According to HSE06, C on O's site next to Zr on Al's site in α-Al2O3 [R-3c] (charge 0, spin 1/2, about C1 symmetry, nucleus: Al with 5 O at 1.87 to 2.05 Å and 1 C at 1.92 Å, 1.92 Å from the atom with the most spin) has a quadrupole coupling eQVzz/h of ²⁷Al of -12.7 MHz, a field-gradient asymmetry η of 0.22, a net spin on the atom (in its Voronoi cell) of 0.004 electrons, a net s spin on the atom (in its PAW sphere) of -0.004 electrons, a net p spin on the atom (in its PAW sphere) of -0.004 electrons and a net d spin on the atom (in its PAW sphere) of 0.003 electrons.
At the HSE06 level, V<sub>N</sub>–Ca<sub>Al</sub> in wurtzite AlN [P6<sub>3</sub>mc] (charge -1, spin 1/2, about C1 symmetry, nucleus: Al with 3 N at 1.88 to 1.92 Å, with the most spin) shows a quadrupole coupling eQVzz/h of ²⁷Al of 4.38 MHz, a field-gradient asymmetry η of 0.22, a net spin on the atom (in its Voronoi cell) of 0.268 electrons, a net s spin on the atom (in its PAW sphere) of 0.041 electrons, a net p spin on the atom (in its PAW sphere) of 0.065 electrons and a net d spin on the atom (in its PAW sphere) of 0.006 electrons.